Ti3O5 [C2/m] by r2SCAN → magnetic moment per atom 0.00 Bohr magnetons per atom
rock-salt LaTe [Fm-3m] by r2SCAN → hyperbolic bandwidth 0.00 eV, C* 28, CIE 1976 lightness (L*) 54, CIELAB red–green component 15, color coordinate b* 24, minimum ħω_p over polarizations 4.96 eV
Sc2V3O8 [C2] by r2SCAN (remark: without LO-TO splitting) → top zone-centre optical mode 651 cm^-1
ordered HgSn0.5Ge0.5As2 [I-4], (001) surface by r²SCAN+rVV10 → surface energy γ 0.67 J/m2
dolomite-type SrSn(BO3)2 by r2SCAN → lattice thermal conductivity along the a axis at 300 K from the Boltzmann transport equation with r2SCAN 8.78 W/m-K, BTE-calculated b-direction phonon thermal conductivity κph at 300 K in r2SCAN 8.78 W/m-K, lattice thermal conductivity along [001] at 300 K obtained by solving the BTE with r2SCAN force constants 5.23 W/m-K, mean free path above which phonons carry half of the heat at 300 K (Boltzmann transport, r²SCAN) 41.3 nm, direction-averaged phonon thermal conductivity of the isotopically pure crystal at 300 K from the Boltzmann transport equation with r2SCAN 7.70 W/m-K, 4ph scattering rate Γ_4ph normalised by the total rate for heat-carrying modes at 300 K (BTE with r2SCAN force constants) 6.9 %
B4 MgO, (10-10) surface by r2SCAN → ionization potential (IP) 5.61 eV; vs experiment: MgO (Fm-3m): ionisation energy 6.7 eV (MIES)
ZrGe2O6 [P-31m], (10-11) surface by r²SCAN+rVV10 → surface energy γ 1.48 J/m2
Ag2MgSiS4 [Pc] by r2SCAN → high-frequency dielectric constant ε∞ (r2SCAN) 5.22